DFT results

Within r2SCAN+rVV10, As5Se8 in #216 is found to have a shear modulus of 7 GPa and a Young's modulus of 20 GPa.